Sc17NbMo3O36 in P1 | DFT-r2SCAN (remark: the magnetic order is undecided) | magnetic moment 0.0 μB/atom
silver hexafluoroarsenate in R-3 | DFT-HSE06 | calculated least direct gap 4.43 eV
Bi2 Sn1 Te4 (0001) in R-3m | DD-RSH-CAM, as a correction to r2SCAN+rVV10 | electron affinity by DD-RSH-CAM 4.34 eV | ionisation energy by DD-RSH-CAM at the most stable face 4.86 eV
Lu7Nb8CrC16 in P-1 | DFT-r2SCAN | density 9.35 g/cm³ | energy above competing phases 34 meV/atom | cohesive energy 7.07 eV/atom | states at Fermi level 0.14 per eV per atom